Computed values

When a Ga atom (bonded to 4 O; 3.33 Å from the defect) at an O vacancy holding one H (charge -1; as H on metal; the missing O was bonded to 1 In, 1 Ga and 2 Zn; nearest metals Ga at 2.0 Å, Zn at 2.1 Å, Zn at 2.1 Å, In at 2.5 Å and Ga at 3.3 Å) in amorphous multicomponent oxide with In, Ga and Zn cations in a mole ratio of 3:1:2 is calculated with LAK on r²SCAN geometries (remark: such values missed their lab check; a learned potential made the glass; it may ionize in a larger cell; metals trap two of the electrons, and in HSE06 such forms are almost never as stable as charge +1), the ⁷¹Ga QCC (C_Q) is 8.5 MHz. We ran HSE06 on r²SCAN geometries on a Ga atom (with a share of the trapped electrons; neighbours O at 1.94, 1.94 and 2.02 Å; nearest metal Zn at 2.43 Å; 1.6 Å from the defect) at an O vacancy holding one H (charge -1; as H on metal; the missing O was bonded to 1 Ga and 2 Zn; nearest metals Zn at 1.5 Å, Ga at 1.6 Å, Zn at 1.9 Å, Ga at 3.2 Å and Zn at 3.2 Å) in a-Ga-Zn-O (cation ratio Ga:Zn = 1:2) (remark: such values missed their lab check; a learned potential made the glass; metals trap two of the electrons, and in HSE06 such forms are almost never as stable as charge +1) and found that its ⁷¹Ga QCC (C_Q) is -29.5 MHz and its asymmetry parameter of the nuclear quadrupole interaction is 0.78. We ran LAK on interstitial F in a stack of amorphous ZrO2 between TiN(001) electrodes with 5.2 more O per nm² (2.4 Å from the electrode's outer plane at interface 1, 8.6×10¹³ per cm²) (remark: one site in one model; only metastable here; includes a wider rearrangement of the stack; not checked against measurements) and found that its defect formation energy at the electrode Fermi level, referenced to F2 molecules is -2.21 eV. We ran r²SCAN molecular dynamics on the recoil ejection of F from the surface of fluorine-modified reconstructed m-HfO2(001), with O replaced by 2 F (8.5 per 100 Å²) (kick along the outward normal to the F atom, which has 3 F-Hf bonds to the surface and lies 2.54 Å below the highest atom, 1.06 nm² cell at 0 K, one trajectory after a recoil of 16.88 eV) and found that its F restoring force (t = 4.15 fs) is 2.36 eV/Å, its F restoring force (t = 8.45 fs) is 6.20 eV/Å, its F restoring force (t = 12.41 fs) is 10.36 eV/Å, its F restoring force (t = 18.17 fs) is 6.46 eV/Å, its F restoring force (t = 26.01 fs) is 2.62 eV/Å and its F restoring force (t = 34.91 fs) is 1.91 eV/Å. When ferroelectric orthorhombic (Pca2_1) Hf0.5Zr0.5O2(111) sandwiched between short-circuited Pt(111) electrodes (6 cation planes thick, ordered alloy, fcc Pt strained to fit the film, abrupt single-domain model, polarization counted from cubic fluorite, with 1/2 O added and 1/2 H added for each outermost cation at its top interface, polarized away from the top interface, planes counted from the interface that the polarization points away from) is calculated with r²SCAN+rVV10 (remark: not checked against measurements; an electrode reconstructed), the out-of-plane polar displacement of cations relative to anions in cation layer 1 is 0.15 Å, the out-of-plane polar displacement of cations relative to anions in cation layer 2 is 0.14 Å, the out-of-plane polar displacement of cations relative to anions in cation layer 3 is 0.14 Å, the out-of-plane polar displacement of cations relative to anions in cation layer 4 is 0.14 Å, the out-of-plane polar displacement of cations relative to anions in cation layer 5 is 0.14 Å and the out-of-plane polar displacement of cations relative to anions in cation layer 6 is 0.20 Å. When a Ga atom (bonded to 4 O; 3.25 Å from the defect) at an O vacancy holding two H (charge 0; as two H on metals; the missing O was bonded to 2 Ga and 1 Zn; nearest metals Ga at 1.7 Å, Zn at 2.6 Å, Ga at 2.6 Å, Ga at 3.1 Å and Ga at 3.1 Å) in amorphous multicomponent oxide with In, Ga and Zn cations in a mole ratio of 1:2:1 is calculated with HSE06 on r²SCAN geometries (remark: such values missed their lab check; a learned potential made the glass; includes a lasting rearrangement of the glass), the ⁷¹Ga QCC (C_Q) is 11.5 MHz. When an O atom (neighbours Ga at 1.83 Å (which has 4 O), Ga at 1.85 Å (4 O), In at 2.19 Å (6 O)) in amorphous multicomponent oxide with In, Ga and Zn cations in a mole ratio of 2:3:1 (defect-free, quenched sample 1, 1 eV broadening, energy scale calibrated to ZnO's measured peak) is calculated with r²SCAN with half a core hole (remark: not checked against measurements; a learned potential made the glass), the peak photoabsorption cross section in the single-peaked O K-edge spectrum is 1.26 Mb. When a Cl atom (bonded to Al, and to Ge of the surface) of intact adsorbed AlCl3 on bare Ge(100), with buckled dimers (p(2×2)) (coverage 0.78 per nm²) is calculated with HSE06 ΔSCF on r²SCAN+rVV10 geometries (remark: not checked against measurements), the Cl 2p3/2 BE shift (reference: Cl attached to Al in AlCl3 vapor) is -2.48 eV. When a surface Co atom (bonded to 7 Si, and to N of the adsorbate; 0.4 Å below the adsorbate-free surface's top heavy atom) beside intact adsorbed benzotriazole on adsorbate-free (111) surface of CoSi2 with Si/Co/Si as its top three atomic layers (coverage 0.91 per nm²) is calculated with r²SCAN on r²SCAN+rVV10 geometries, the Bader charge on Co in the ground state is -0.60 e and the final-state Bader charge of Co, including the core-hole charge is -0.41 e. When SiH(CH3)3 adsorbed on Mo(110) precovered with 8.0 Cl per nm² (1.12 nm² cell) is calculated with optB88-vdW//rev-vdW-DF2 (remark: the same calculation in rev-vdW-DF2 missed its lab check on clean surfaces; an adsorbed state may be short-lived; it may split as it lands), the E_ads − E_ads(clean surface), positive if weaker is -0.01 eV. We ran rev-vdW-DF2 on Al(CH2CHCH2)(CH3)2 on Al-terminated NiAl(100) (remark: this method missed its lab check on binding energies) and found that its Gibbs free energy change on adsorption (harmonic) at 200 °C and 10 Pa is -1.20 eV, its Gibbs free energy change on adsorption (harmonic) at 300 °C and 10 Pa is -0.89 eV and its Gibbs free energy change on adsorption (harmonic) at 400 °C and 10 Pa is -0.58 eV. When a Ga atom (bonded to 4 O; 3.74 Å from the defect) at interstitial H (charge -1; as a hydroxyl; nearest metals In at 2.5 Å, In at 2.5 Å, In at 2.6 Å, In at 2.8 Å and In at 3.2 Å) in a-In-Ga-O (cation ratio In:Ga = 3:1) is calculated with r2SCAN meta-GGA (remark: not checked against measurements; a learned potential made the glass; metals trap two of the electrons, and in HSE06 such forms are almost never as stable as charge +1; includes a lasting rearrangement of the glass; without the cell's charged background, about 0.2 eV higher per unit of positive charge; with the core hole its sign may differ), the Ga 1s binding energy shift in the initial-state approximation, relative to the Ga mean in the pristine film is -0.17 eV and the initial-state gallium 1s core-electron binding energy minus that of the same atom without the defect is 0.21 eV. When the pre-reaction adduct of MoO2Br2 and Si(NH2)(OSiH3)3 on the gas-phase pathway to MoO(OSi(OSiH3)3)(NH2)Br2 (singlet; second reactant: a molecular model of an amino group on oxide; surface modeled: silicon oxynitride) is calculated with ωB97X-D3(BJ), the r(Si–N) of the scissile bond is 1.76 Å, the Mayer bond order of the Si–N bond broken in the reaction is 1.06, the Mo-N internuclear distance for the bond formed in going from reactants to products is 2.36 Å, the MBO(Mo–N) for the bond formed during the reaction is 0.40, the Si-O internuclear distance for the bond formed in going from reactants to products is 4.10 Å and the MBO(Si–O) for the bond formed during the reaction is 0.00. When the reaction Rh(hfac)(CO)2* → Rh(CO)2* + hfac* on Rh(111) precovered with 11.4 Al per nm² (1.57 nm² cell, hfac: hexafluoroacetylacetonate) is calculated with harmonic transition-state theory on rev-vdW-DF2 (remark: this method missed its lab check on clean surfaces' barriers; the surface itself rearranges; it may split as it lands; the layer has a lower arrangement that the search missed; the search may have missed a lower arrangement of the layer; may be too fast, as any rise to the separated fragments isn't counted), the log10 kf(200 °C) in s⁻¹ is 7.4, the log10 kf(300 °C) in s⁻¹ is 8.4 and the log10 kf(400 °C) in s⁻¹ is 9.1. When Pt on Si's site next to interstitial C in diamond cubic Si (Fd-3m) (net spin 0 μB at charge 0 and 1 μB at charge -1, in a metastable form at charge -1) is calculated with HISS (remark: the same atoms are lower as another defect; the spin is unsure; such values missed their lab check), the 0 K emission peak width (FWHM) for capture of a CBM electron by the 0 charge state is 0.10 eV and the PL FWHM (0 K, hole capture, initial charge -1) is 0.10 eV. When a Ga atom (neighbours O at 1.79, 1.81, 1.84 and 1.88 Å; nearest metal Ga at 2.71 Å) in amorphous Ga-Zn oxide (Ga:Zn = 5:1) (defect-free, quenched sample 8) is calculated with r2SCAN meta-GGA (remark: not checked against measurements; a learned potential made the glass), the Ga 1s binding energy shift in the initial-state approximation, relative to the Ga mean in the pristine film is -0.34 eV.